First-principles data

A neutral Zr vacancy in ZrNi5Al4 in P4/mmm (40-atom cell) was studied in r2SCAN meta-GGA, where its greatest distance moved by any host atom equals 0.062 Å.
Within r2SCAN meta-GGA, a Cd_{i}^{×} center in cadmium antimonide CdSb2 in I4122 (24-atom cell) is found to have a greatest distance moved by any host atom of 0.305 Å.
A Cu_{i}^{×} center in cadmium mercury telluride CdHgTe2 in P3121 (36-atom cell) was studied in r2SCAN meta-GGA, where its greatest distance moved by any host atom equals 0.430 Å.
A La_{i}^{×} center in intermetallic La4Zn3Bi8 in Fmm2 (30-atom cell) was studied in DFT (PBEsol), where its greatest distance moved by any host atom equals 0.486 Å.
A P_{i}^{×} center in rubidium gallium phosphide RbGaP in C2/m (36-atom cell) was studied in r2SCAN meta-GGA, where its greatest distance moved by any host atom equals 0.785 Å.
Within DFT (PBEsol), a H_{i}^{×} center in lutetium palladium arsenide LuPdAs in P31m (27-atom cell) is found to have a greatest distance moved by any host atom of 0.270 Å.
Within r2SCAN meta-GGA, a N_{i}^{×} center in intermetallic Ru5CuAl6 in Immm (24-atom cell) is found to have a greatest distance moved by any host atom of 0.315 Å.
A N_{i}^{×} center in nickel antimonide Ni3Sb in Pm-3n (32-atom cell) was studied in r2SCAN meta-GGA, where its greatest distance moved by any host atom equals 0.404 Å.
An O_{i}^{×} center in vanadium phosphide V3P in Pm-3n (32-atom cell) was studied in r2SCAN meta-GGA, where its greatest distance moved by any host atom equals 0.524 Å.
An O_{i}^{×} center in tin germanide SnGe11 in Pm (24-atom cell) was studied in r2SCAN meta-GGA, where its greatest distance moved by any host atom equals 0.421 Å.
A Pt_{Ti}^{×} center (14-fold site) in intermetallic Ti6PtSn2 in P-62m (27-atom cell) was studied in r2SCAN meta-GGA, where its greatest distance moved by any host atom equals 0.102 Å.
A neutral O interstitial in Ga5AlN6 in Pm (24-atom cell) was studied in r2SCAN meta-GGA, where its greatest distance moved by any host atom equals 0.612 Å.
Within r2SCAN meta-GGA, a B_{i}^{×} center in GeIr4Si3Y2 in P-4m2 (30-atom cell) is found to have a greatest distance moved by any host atom of 0.359 Å.
Within r2SCAN meta-GGA, a neutral N interstitial in YZrIr in P31m (27-atom cell) is found to have a greatest distance moved by any host atom of 0.264 Å.
A S_{i}^{×} center in CuPS in Pnma (24-atom cell) was studied in r2SCAN meta-GGA, where its greatest distance moved by any host atom equals 1.013 Å.
Within r2SCAN meta-GGA, a neutral Ti interstitial in HfTiSi in Pnma (24-atom cell) is found to have a greatest distance moved by any host atom of 0.470 Å.